SnPb2SSeTe (Amm2) by DFT (PBEsol) (remark: doubtful: the cell and its end members may not have kept one structure) → energy of mixing from Pb3SSeTe and Sn3SSeTe in the I4mm structure -3.685 meV/atom